DFT results

compound & system & theory & remark & result \\
\hline
H interstitial in amorphous In-Zn-O (In:Zn = 1:5) & 150-atom sample no. 1 & HISS + transition-state theory with r2SCAN prefactors & a learned potential made the glass; the activation energy is too high, to judge by measurements & log10(D [cm²/s]) (q = +1, T = 100 °C) -19.8; log10(D [cm²/s]) (q = +1, T = 200 °C) -15.8; log10(D [cm²/s]) (q = +1, T = 300 °C) -13.2; log10(D [cm²/s]) (q = +1, T = 400 °C) -11.4 \\
an O vacancy in amorphous InGaZnO4 of low density (4.75 g/cm³) & 168-atom sample no. 3 & HSE06 (relaxed in HSE06) + transition-state theory with r2SCAN prefactors & a learned potential made the glass; not checked against measurements & log10(D [cm²/s]) (q = +2, T = 100 °C) -21.7; log10(D [cm²/s]) (q = +2, T = 200 °C) -17.1; log10(D [cm²/s]) (q = +2, T = 300 °C) -14.0; log10(D [cm²/s]) (q = +2, T = 400 °C) -12.0 \\
H interstitial in amorphous Ga-Zn-O (Ga:Zn = 1:5) & mean over samples & r2SCAN + transition-state theory & a learned potential made the glass; the activation energy is too high, to judge by measurements & log10 of the effective defect diffusivity in cm²/s at 100 °C, Fermi level at the conduction band minimum, including trapping at charge -1 -17.0; log10 of the effective defect diffusivity in cm²/s at 200 °C, Fermi level at the conduction band minimum, including trapping at charge -1 -13.6; log10 of the effective defect diffusivity in cm²/s at 300 °C, Fermi level at the conduction band minimum, including trapping at charge -1 -11.5; log10 of the effective defect diffusivity in cm²/s at 400 °C, Fermi level at the conduction band minimum, including trapping at charge -1 -10.0 \\
oxygen vacancy in amorphous In–Zn–O (In:Zn = 1:1) & 162-atom sample no. 5 & DD-PBE0 + transition-state theory with r2SCAN prefactors & a learned potential made the glass; not checked against measurements; corrected for the glass's own relaxation & log10(D [cm²/s]) (q = +2, T = 100 °C) -18.2; log10(D [cm²/s]) (q = +2, T = 200 °C) -14.9; log10(D [cm²/s]) (q = +2, T = 300 °C) -12.8; log10(D [cm²/s]) (q = +2, T = 400 °C) -11.3 \\